| crystal | symmetry | method | remark | result |
|---|---|---|---|---|
| Cs4As2O5 | Cm | r²SCAN+rVV10 | - | energy above hull 46 meV/atom; cohesive energy 3.87 eV/atom; density 4.71 g/cm³ |
| Ba4Se2IBr | P2/m, No. 10 | r²SCAN+rVV10 | - | absorption of a small sphere in water (400 to 700 nm) 5.6 μm²/μm³; absorption of a small sphere in water (700 to 1350 nm) 42 μm²/μm³ |
| Na2ErSbS4 | P2/m, No. 10 | r2SCAN | - | hole mass (at 5° from a) 0.27 m_e; hole mass (along b) 1.5 m_e; hole mass (at 5° from the normal to the ab plane) 1.8 m_e |
| KBS3 | P21/c, No. 14 | r2SCAN | - | volume 22.6 Å³/atom |
| Ca5Mg4In intermetallic | P4/mmm, No. 123 | r2SCAN | - | states at the Fermi level per eV per atom of its element (Ca 3d) 0.74; states at the Fermi level per eV per atom of its element (In 5s) 0.040; states at the Fermi level per eV per atom of its element (In 5p) 0.61 |
| Y3NiGa5 intermetallic | P-62m, No. 189 | r2SCAN | - | wavelength (dip in reflectance) 420 nm; reflectance (dip in reflectance) 48 % |
| Sr2HfPt4Ga3 | P-4m2 | r2SCAN | - | electrons per atom (filled shells, Hf 5d) 2.9; band centre from the Fermi level (filled shells, Hf 5d) -2.96 eV; electrons per atom (filled shells, Pt 5d) 9.0; band centre from the Fermi level (filled shells, Pt 5d) -3.76 eV; electrons per atom (filled shells, Ga 4s) 1.3; band centre from the Fermi level (filled shells, Ga 4s) -6.86 eV |
| ZnIn5Ga intermetallic | C2/c, No. 15 | r2SCAN | - | plasma frequency 6.96 eV; rms Fermi velocity 10.3 ×10⁵ m/s; resistivity times mean free path 11.3 ×10⁻¹⁶ Ω m²; lowest plasma frequency 6.43 eV; highest plasma frequency 7.61 eV; resistivity times mean free path along best axis 9.91 ×10⁻¹⁶ Ω m² |
| Na4Cu(P3O9)2·4H2O | P-1, No. 2 | r2SCAN | - | elastic constant (C11) 67.5 GPa; elastic constant (C12) 19.1 GPa; elastic constant (C13) 23.6 GPa; elastic constant (C22) 61.8 GPa; elastic constant (C23) 22.2 GPa; elastic constant (C33) 76.4 GPa |
| AgC3O5N5 | P21/c, No. 14 | r2SCAN | - | volume 12.8 Å³/atom |
| Sc4Ru3Ag intermetallic | P4/mmm, No. 123 | r2SCAN | - | plasma frequency 4.51 eV; rms Fermi velocity 5.57 ×10⁵ m/s; resistivity times mean free path 14.6 ×10⁻¹⁶ Ω m²; lowest plasma frequency 4.35 eV; highest plasma frequency 4.81 eV; resistivity times mean free path along best axis 14.3 ×10⁻¹⁶ Ω m² |
| PdCuAg2 intermetallic | P4/mmm, No. 123 | r2SCAN | - | absorption of a small sphere in water (400 to 700 nm) 24 μm²/μm³; absorption of a small sphere in water (700 to 1350 nm) 5.3 μm²/μm³ |
| TbCu4In | F-43m | r2SCAN | - | colour CIELAB (L*) 87; colour CIELAB (a*) -1; colour CIELAB (b*) 5; colour CIELAB (C*) 5 |
| Y4CNSe2 | P2/m, No. 10 | r2SCAN | metallic, and in good metals electrons carry most of the heat | bulk over shear modulus 1.48; longitudinal sound speed 6.02 km/s; transverse sound speed 3.59 km/s; mean sound speed 3.98 km/s; Debye temperature 440 K; minimum lattice thermal conductivity 1.0 W/(m K) |
| K2Dy2USe6 (potassium dysprosium uranium selenide) | C2/m, No. 12 | r²SCAN+rVV10 | - | net moment without 4f moments 0.00 μB per formula unit |
| Ti4ZnC2Bi | P-6m2 | r2SCAN | - | volume 14.8 Å³/atom |
| TlCoInF6 | C2/m | HSE06 | - | sizes of the largest moments within atomic spheres (Co) 2.62 μB |
| CuSc6I10 (copper scandium iodide) | P-1, No. 2 | r²SCAN+rVV10 | - | nearest neighbours (Cu–Sc) 2.53 Å; nearest neighbours (Sc–I) 2.86 Å |
| Bi5TiNbWO15 | C2, No. 5 | r2SCAN | - | mean electron mass 1.60 m_e |
| AgZnIn | P3m1 | r2SCAN | - | plasma frequency 9.04 eV; rms Fermi velocity 13.5 ×10⁵ m/s; resistivity times mean free path 8.39 ×10⁻¹⁶ Ω m²; lowest plasma frequency 7.95 eV; highest plasma frequency 9.54 eV; resistivity times mean free path along best axis 7.59 ×10⁻¹⁶ Ω m² |
| C8H12I2 | C2/c, No. 15 | r²SCAN+rVV10 | - | elastic constant (C44) 6.3 GPa; elastic constant (C55) 4.2 GPa; elastic constant (C66) 4.9 GPa; elastic constant (C15) -2.4 GPa; elastic constant (C25) 2.7 GPa; elastic constant (C35) 0.0 GPa |
| YTiS3 | P21/c | r2SCAN | - | states at the Fermi level 0.040 per eV per atom |
| BaGeWO6 | P-31c, No. 163 | r2SCAN | - | electron density of states mass 1.8 m_e; effective density of conduction states at 300 K 6.1e+19 per cm³; distance to the next conduction band 0.00 eV; hole mass 2.1 m_e; hole density of states mass 1.9 m_e; effective density of valence states at 300 K 6.4e+19 per cm³ |
| HfZrTiNi3PdAs4 | Pm, No. 6 | r2SCAN | - | nearest neighbours (Ni–As) 2.33 Å; nearest neighbours (Pd–As) 2.48 Å; nearest neighbours (Hf–As) 2.58 Å; nearest neighbours (Ti–As) 2.66 Å; nearest neighbours (Zr–As) 2.68 Å |
| C32H36Br2N4 | P-1 | HSE06 | - | calculated least direct gap 1.67 eV; calculated band gap with spin-orbit coupling 1.53 eV |
| Pt5AgAs (platinum silver arsenide) | P4/mmm, No. 123 | r2SCAN | - | plasma frequency 5.52 eV; rms Fermi velocity 5.37 ×10⁵ m/s; resistivity times mean free path 9.98 ×10⁻¹⁶ Ω m²; lowest plasma frequency 5.51 eV; highest plasma frequency 5.53 eV; resistivity times mean free path along best axis 9.58 ×10⁻¹⁶ Ω m² |
| La6Mg23P (lanthanum magnesium phosphide) | Fm-3m, No. 225 | r2SCAN | - | mean Bader basin volume (La) 29.0 Å³; mean Bader basin volume (Mg) 25.1 Å³; mean Bader basin volume (P) 31.4 Å³ |
| MgZr3 | I4/mmm | r2SCAN | - | reflectance (450 nm) 55 %; reflectance (550 nm) 59 %; reflectance (633 nm) 58 %; reflectance (650 nm) 59 % |
| Ru2TiIn intermetallic | P4/mmm, No. 123 | r2SCAN | - | electrons per atom (filled shells, Ru 4d) 7.5; band centre from the Fermi level (filled shells, Ru 4d) -1.95 eV; electrons per atom (filled shells, Ti 3d) 2.7; band centre from the Fermi level (filled shells, Ti 3d) -2.11 eV; electrons per atom (filled shells, In 5s) 1.0; band centre from the Fermi level (filled shells, In 5s) -6.34 eV |
| LiRuO4 (lithium ruthenium oxide) | Cmcm, No. 63 | r2SCAN | - | Curie temperature 97 K; mean field temperature 156 K; Curie Weiss temperature 156 K; magnon bandwidth 157 meV |
| NbPtSi (niobium platinum silicide) | Pnma, No. 62 | r2SCAN | - | elastic constant (C11) 326 GPa; elastic constant (C12) 188 GPa; elastic constant (C13) 152 GPa; elastic constant (C22) 321 GPa; elastic constant (C23) 185 GPa; elastic constant (C33) 381 GPa |
| ScTiP (scandium titanium phosphide) | P4/nmm, No. 129 | r2SCAN | - | net moment 0.15 μB/atom |